First-principles data

- orthorhombic Ni₅Rh₆Cu (space group Immm): r²SCAN local magnetic moment on Cu 0.13 μB
- monoclinic CuMg₅Cl₁₂ (space group C2/m): r²SCAN+rVV10 local magnetic moment on Cu 0.60 μB
- orthorhombic Ni₂PuO₆ (space group Pnnm): r²SCAN+U local magnetic moment on Ni 1.41 μB, local magnetic moment on Pu 1.51 μB
- tetragonal Ta₄FeRu₃ (space group I4/mmm): r²SCAN local magnetic moment on Fe 2.15 μB
- CaCrB3O7 (space group Cmme): r²SCAN+U local magnetic moment on Cr 2.41 μB
- PtRhO4 (space group P2/m): r²SCAN local magnetic moment on Pt 0.10 μB, local magnetic moment on Rh 0.38 μB
- tetragonal Fe₃Co (space group P4/nmm): r²SCAN local magnetic moment on Co 1.92 μB
- rhombohedral Y₃Mn₂Co₇ (space group R-3m): r²SCAN local magnetic moment on Mn 3.38 μB
- rhombohedral Fe₆CoPd (space group R-3m): r²SCAN local magnetic moment on Co 1.96 μB, local magnetic moment on Pd 0.55 μB
- Na5Ce3Se8 (space group R-3m): r²SCAN+rVV10 local magnetic moment on Ce 0.42 μB
- CsCaMnCl6 (space group C2): r²SCAN+U+rVV10 local magnetic moment on Mn 3.78 μB
- monoclinic Fe₃PtP₄ (space group Pm): r²SCAN local magnetic moment on Pt -0.03 μB
- tetragonal Ni₄RhPt₄ (space group I4/mmm): r²SCAN local magnetic moment on Ni 1.00 μB, local magnetic moment on Rh 1.10 μB, local magnetic moment on Pt 0.40 μB
- tetragonal Ti₅Bi₄ (space group I4/m): r²SCAN local magnetic moment on Bi -0.07 μB
- rhombohedral Hf₃Co₄Zn (space group R-3m): r²SCAN local magnetic moment on Zn -0.06 μB
- tetragonal La₃ScZn₄ (space group P4/mmm): r²SCAN local magnetic moment on Sc 0.07 μB
- Y7Au2S2 (space group Imm2): r²SCAN local magnetic moment on Au 0.04 μB
- cubic CrAu₃ (space group Pm-3m): r²SCAN local magnetic moment on Cr 3.93 μB, local magnetic moment on Au 0.12 μB
- rhombohedral Y₃CmZr₄O₁₄ (space group R-3m): r²SCAN μCm 6.42 μB
- monoclinic Sc₂Ti₃Ga₄ (space group P2₁/c): r²SCAN local magnetic moment on Sc 0.05 μB
- hexagonal Sc₆NiSi₂ (space group P-62m): r²SCAN local magnetic moment on Ni 0.18 μB, local magnetic moment on Si -0.05 μB
- Na2NiPuO6 (space group P21/c): r²SCAN+U local magnetic moment on Ni 1.05 μB, local magnetic moment on Pu 1.23 μB
- tetragonal Zr₂Ti₅Co₂Ni (space group P4/mbm): r²SCAN local magnetic moment on Zr 0.10 μB, local magnetic moment on Co -0.49 μB, local magnetic moment on Ni 0.44 μB
- hexagonal Zr₂RhAl₃ (space group P6₃/mmc): r²SCAN local magnetic moment on Zr 0.59 μB, local magnetic moment on Rh 0.20 μB